Simulation summary

We ran ωB97M-V//ωB97X-D3(BJ) on anion dissociation (TeHBr⁻ → TeBr + H⁻, gas phase) (remark: not checked against measurements) and found that its dissociation energy at 0 K is 3.61 eV.

When the gas-phase dissociation Si(iPr)F2⁻ → SiF2⁻ + iPr is calculated with ωB97M-V//ωB97X-D3(BJ) (remark: not checked against measurements), the dissociation energy at 0 K is 2.89 eV.

When anion dissociation (AlHBr⁻ → AlBr + H⁻, gas phase) is calculated with ωB97M-V//ωB97X-D3(BJ) (remark: not checked against measurements), the dissociation energy at 0 K is 2.36 eV.

When the unimolecular gas-phase decomposition of the rearranged CH₂I₂ monocation to CH₂I⁺ + I is calculated with ωB97M-V//ωB97X-D3(BJ) (remark: not checked against measurements), the dissociation energy at 0 K is 1.35 eV.

When the gas-phase dissociation Al(MeCp)Me2⁻ (rearranged) → AlMe2⁻ + MeCp is calculated with ωB97M-V//ωB97X-D3(BJ) (remark: not checked against measurements; the ion is at best metastable), the dissociation energy at 0 K is 2.36 eV.

When the gas-phase dissociation GeMe3(StBu)⁺ → GeMe2(StBu) + CH3⁺ is calculated with ωB97M-V//ωB97X-D3(BJ) (remark: not checked against measurements), the dissociation energy at 0 K is 5.07 eV.

When RuO₂(OH)⁻(g) → RuO₂(g) + OH⁻(g) is calculated with ωB97M-V//ωB97X-D3(BJ) (remark: not checked against measurements), the dissociation energy at 0 K is 4.23 eV.

When the gas-phase dissociation AgF2⁻ → AgF + F⁻ is calculated with ωB97M-V//ωB97X-D3(BJ) (remark: not checked against measurements), the dissociation energy at 0 K is 3.10 eV.

When the gas-phase dissociation Ti(MeCp)Cl3⁺ → Ti(MeCp)Cl2⁺ + Cl is calculated with ωB97M-V//ωB97X-D3(BJ) (remark: not checked against measurements), the dissociation energy at 0 K is 2.19 eV.

When the gas-phase dissociation BaH⁺ → Ba + H⁺ is calculated with ωB97M-V//ωB97X-D3(BJ) (remark: not checked against measurements), the dissociation energy at 0 K is 10.78 eV.

We ran ωB97M-V//ωB97X-D3(BJ) on the gas-phase dissociation Te(SMe)2⁺ → Te(SMe) + SMe⁺ (remark: not checked against measurements) and found that its dissociation energy at 0 K is 3.38 eV.

We ran ωB97M-V//ωB97X-D3(BJ) on the gas-phase dissociation Ru(CO)2(PMe3)⁻ → Ru(CO)2⁻ + PMe3 (remark: not checked against measurements) and found that its dissociation energy at 0 K is 1.54 eV.

We ran ωB97M-V//ωB97X-D3(BJ) on the gas-phase dissociation Mo(NtBu)(OH)⁻ → Mo(NtBu)⁻ + OH (remark: not checked against measurements) and found that its dissociation energy at 0 K is 5.20 eV.

When the gas-phase dissociation TaCl4(OiPr)⁻ → TaCl3(OiPr)⁻ + Cl is calculated with ωB97M-V//ωB97X-D3(BJ) (remark: not checked against measurements; far from the other functionals; spin-contaminated), the dissociation energy at 0 K is 4.49 eV.

When the reaction POF₃⁺(g) → PF₃(g) + O⁺(g) is calculated with ωB97M-V//ωB97X-D3(BJ) (remark: not checked against measurements), the dissociation energy at 0 K is 6.83 eV.

We ran ωB97M-V//ωB97X-D3(BJ) on the gas-phase dissociation SnCl3(SMe)⁺ → SnCl2(SMe)⁺ + Cl (remark: not checked against measurements) and found that its dissociation energy at 0 K is 2.10 eV.

When the gas-phase dissociation NiCl2(SMe2)⁺ → NiCl2⁺ + Me2S is calculated with ωB97M-V//ωB97X-D3(BJ) (remark: not checked against measurements; a ground state's spin is unsure; spin-contaminated), the dissociation energy at 0 K is 3.17 eV.

We ran ωB97M-V//ωB97X-D3(BJ) on the gas-phase dissociation MgCl(OtBu)⁻ → Mg(OtBu)⁻ + Cl (remark: not checked against measurements) and found that its dissociation energy at 0 K is 4.21 eV.

We ran ωB97M-V//ωB97X-D3(BJ) on anion dissociation (WOCl₄(OH₂)⁻ → WOCl₃(OH₂) + Cl⁻, gas phase) (remark: not checked against measurements) and found that its dissociation energy at 0 K is 2.52 eV.

We ran ωB97M-V//ωB97X-D3(BJ) on anion dissociation (CoCl₂Br⁻ → CoCl₂ + Br⁻, gas phase) (remark: not checked against measurements) and found that its dissociation energy at 0 K is 2.38 eV.

We ran ωB97M-V//ωB97X-D3(BJ) on the gas-phase dissociation BCl(OiPr)⁺ → B(OiPr)⁺ + Cl (remark: not checked against measurements) and found that its dissociation energy at 0 K is 5.55 eV.

We ran ωB97M-V//ωB97X-D3(BJ) on the gas-phase dissociation InMe2(NMe2)⁺ → InMe2⁺ + NMe2 (remark: not checked against measurements) and found that its dissociation energy at 0 K is 1.56 eV.

When the reaction IrClBr₂⁺(g) → IrClBr(g) + Br⁺(g) is calculated with ωB97M-V//ωB97X-D3(BJ) (remark: not checked against measurements; a ground state's spin is unsure), the dissociation energy at 0 K is 4.10 eV.

When the gas-phase dissociation In(MeCp)Me2⁻ (rearranged) → In(MeCp)Me + CH3⁻ is calculated with ωB97M-V//ωB97X-D3(BJ) (remark: not checked against measurements), the dissociation energy at 0 K is 3.01 eV.